Calculated properties

When monoclinic BaLaN5OW2 (Cm) is calculated with r2SCAN meta-GGA, the ρ_calc is 8.95 g cm⁻³ and the atomization energy per atom is 6.22 eV/atom.
When tetragonal palladium titanium nitride PdTi39N40 (I4) is calculated with r2SCAN meta-GGA, the ρ_calc is 5.48 g cm⁻³, the energy relative to the most stable decomposition products is 87 meV per atom, the atomization energy per atom is 6.55 eV/atom and the D(EF) is 0.37 per eV per atom.
When BaRhSi (P4/nmm) is calculated with r2SCAN meta-GGA, the ρ_calc is 5.27 g cm⁻³, the atomization energy per atom is 4.90 eV/atom and the D(EF) is 0.434 per eV per atom.
We ran DFT (PBEsol) on tetragonal Ca3Hf7In2Te5Y2 (I4/mmm) and found that its ρ_calc is 8.36 g cm⁻³, its energy relative to the most stable decomposition products is 34 meV per atom and its D(EF) is 0.47 per eV per atom.
When orthorhombic AgCaFS (Pccm) is calculated with r²SCAN+rVV10, the ρ_calc is 4.86 g cm⁻³ and the atomization energy per atom is 4.59 eV/atom.
When triclinic FeMg2O14P4Ru (P-1) is calculated with r²SCAN+D4, the ρ_calc is 3.77 g cm⁻³ and the energy relative to the most stable decomposition products is 90 meV per atom.
We ran optB86b-vdW on tetragonal BaFIPbSe (P4/nmm) and found that its ρ_calc is 6.12 g cm⁻³.
When Mg3Cu2 (P4132) is calculated with r2SCAN meta-GGA, the ρ_calc is 4.04 g cm⁻³, the energy relative to the most stable decomposition products is 59 meV per atom, the atomization energy per atom is 2.63 eV/atom and the D(EF) is 0.26 per eV per atom.
When monoclinic PdPt3Pb4 intermetallic (P2_1/m) is calculated with r2SCAN meta-GGA, the ρ_calc is 14.73 g cm⁻³, the energy relative to the most stable decomposition products is 70 meV per atom, the atomization energy per atom is 4.29 eV/atom and the D(EF) is 0.36 per eV per atom.
When AlMoS3 (R-3) is calculated with r2SCAN meta-GGA, the ρ_calc is 3.45 g cm⁻³, the energy relative to the most stable decomposition products is 354 meV per atom and the atomization energy per atom is 4.33 eV/atom.
We ran r²SCAN+rVV10 on trigonal Li4Ba2Cu11 intermetallic (P-3m1) and found that its ρ_calc is 5.04 g cm⁻³, its energy relative to the most stable decomposition products is 26 meV per atom, its atomization energy per atom is 3.30 eV/atom and its D(EF) is 0.40 per eV per atom.
When Ba4CuAsS3 (P63/mmc) is calculated with r2SCAN meta-GGA, the ρ_calc is 4.76 g cm⁻³, the energy relative to the most stable decomposition products is 10 meV per atom and the atomization energy per atom is 4.55 eV/atom.
When trigonal Nb3HC2O (P-3m1) is calculated with r2SCAN meta-GGA, the ρ_calc is 6.93 g cm⁻³, the energy relative to the most stable decomposition products is 86 meV per atom, the atomization energy per atom is 6.66 eV/atom and the D(EF) is 0.36 per eV per atom.
We ran r²SCAN+rVV10 on tetragonal lithium lanthanum carbide LiLaC (P4/mmm) and found that its ρ_calc is 4.35 g cm⁻³, its energy relative to the most stable decomposition products is 384 meV per atom, its atomization energy per atom is 4.33 eV/atom and its D(EF) is 0.69 per eV per atom.
We ran r2SCAN meta-GGA on monoclinic titanium iron silicide Ti2FeSi2 (C2/m) and found that its ρ_calc is 4.94 g cm⁻³, its energy relative to the most stable decomposition products is 60 meV per atom, its atomization energy per atom is 5.32 eV/atom and its D(EF) is 0.42 per eV per atom.
When ZrSnSe (P4/nmm) is calculated with r2SCAN meta-GGA, the ρ_calc is 7.24 g cm⁻³, the atomization energy per atom is 4.79 eV/atom and the D(EF) is 0.204 per eV per atom.